We ran optB86b-vdW on TiMoSe4 (P-6m2) (-1.5% uniaxial strain along [0001]) and found that its near-Fermi-level density of states (DOS, window half-width ≈ 0.2 eV) is 0.241 states/eV per atom.